Within r2SCAN+rVV10, the band of the O-H stretch of hydrogen-bonded OH bonded to Si (one mode per cell) at the reacting site before the step O-HfCl3* + MeNH2 → O-HfCl2(NHMe)* + HCl (earlier: HfCl4 binds at O-H and loses Cl as HCl) on SiO2(101) (α-cristobalite, 4.9 single silanols/nm²) (1.6 nm² cell) (remark: such values missed their lab check in r2SCAN+rVV10) is found to have a ν̃_harm of 3634 cm⁻¹ and a harmonic wavenumber after deuteration (H → D) of 2647 cm⁻¹.
the gas-phase dissociative ionization e⁻ + SbH(NEtMe)2 → SbH(NEtMe) + NEtMe⁺ (rearranged) + 2 e⁻ was studied in r2SCAN-D4//ωB97X-D3(BJ) (remark: not checked against measurements), where its reaction threshold energy from thermochemistry at 0 K equals 7.22 eV.
Within ωB97X-D3(BJ), the protonolysis channel of the gas-phase AlH(CH3)2 + CH3C(O)OH reaction leading to Al(CH3C(O)O)(CH3)2 + H2 is found to have an Al-O bond length in the first product (bond formed by the reaction) of 1.92 Å, a BO_Mayer(Al–O) of the new bond in product 1 of 1.21, a Hirshfeld partial charge on the Al atom of the first product of 0.55 e, a length of the new H-H bond in the second product of 0.76 Å and a H–H Mayer bond order (newly formed bond, second product) of 1.00.
HfO2 in the monoclinic P21/c phase, Y substituting on 3.12% of cation sites and H on 1.56% of anion sites (stress-free, one quasi-random Hf31YO63H cell) was studied in r2SCAN+rVV10, where its density (ρ) equals 9.999 g cm⁻³ and its effective phonon frequency of the polar modes equals 350 cm⁻¹.